First-principles data

[vdW-DF2] distorted cubic TaN(100), bare, with adsorbed N2, coverage 0.65 per nm², intact (remark: the thin slab distorts; the surface is metastable, as it has a lower form): shortest adsorbate–surface N–Ta distance = 2.06 Å